Compound, Symmetry, Functional, Remark, Result
Cu2Ga2Te3Se, C2, r2SCAN+rVV10, -, mass-specific isochoric heat capacity at 298 K 0.262 J/(g K)
B2O4Sr, Pbcn, DFT-r2SCAN, -, conduction-band Fröhlich electron–phonon coupling constant 2.61; polaron binding energy E_pol (electron) 162 meV; electron polaron effective mass 0.90 mₑ; hole–LO-phonon Fröhlich coupling α_h 6.52; average energy of the polar longitudinal-optic modes 59 meV
BaSrAuAs, F-43m, r2SCAN and r2SCAN+rVV10, signs depend on the cell's orientation, electro-optical coefficient r41 1.68 pm/V
FeLaO6SnZn, Pc, DFT-HSE06, -, ε_inf 4.48; refractive index (RI) 2.12; n_max − n_min 0.046; normal-incidence reflectance below the band gap 0.129; electronic dipole polarizability 15.8 Å³ per formula unit